DFT results

TiN(100) (clean surface), N atom (bonded to 2 C and Sn; N-C 1.44 to 1.45 Å, N-Sn 2.03 Å; one of 2 alike) of intact adsorbed Sn(NMe2)4, 0.86 nm⁻² coverage by r2SCAN ΔSCF on r2SCAN+rVV10 geometries (remark: its lab check passed, but had no case like this; at best metastable, as a reacted form is lower) → initial-state part of the N 1s shift (relative to the substrate's own line) 1.15 eV
clean (111) surface of copper, N atom (bonded to C and Mo) of intact adsorbed Mo(NtBu)2(NMe2)2, 0.67 nm⁻² coverage by r2SCAN ΔSCF on r2SCAN+rVV10 geometries (remark: not checked against measurements) → initial-state part of the N 1s shift (relative to N bonded to C and Mo in gaseous Mo(NtBu)2(NMe2)2, after adding the adsorbate-free surface's work function) 2.19 eV